| formula | case | method | remark | log10 of the forward rate constant in s⁻¹ at 200 °C | log10 of the forward rate constant in s⁻¹ at 300 °C | log10 of the forward rate constant in s⁻¹ at 400 °C | lg(k$_{rev}$/s⁻¹) at 300 °C, site-normalised, unit coverages |
|---|---|---|---|---|---|---|---|
| reaction Ru(tmm)* → Ru(CH2C(CH)CH2)* + H* on Ru(10-15) | tmm: trimethylenemethane | harmonic transition-state theory on optB88-vdW//rev-vdW-DF2 | the same calculation in rev-vdW-DF2 missed its lab check on barriers | 6.0 | 7.2 | 8.0 | 5.8 |
| reaction MoH(EtCp)* → MoH* + (EtCp)* on Mo(110) | - | harmonic transition-state theory on optB88-vdW//rev-vdW-DF2 | the same calculation in rev-vdW-DF2 missed its lab check on barriers; the saddle has no imaginary mode on a rigid slab | 8.1 | 9.0 | 9.6 | 10.2 |